Within r2SCAN meta-GGA, a Ge3≡Ge• dangling bond near the HfO2/Ge(001) interface (0.7 Å into the Ge from interface 2, the lower (001) face of Ge against HfO2, total charge 0, reaction: Ge-H + HF → Ge-F + H2) (remark: one path at one site in one model; an end point may not be fully relaxed; the path dips below its start; not checked against measurements) is found to have an initial-state energy relative to the isolated neutral passivated site and gas-phase HF of -0.77 eV.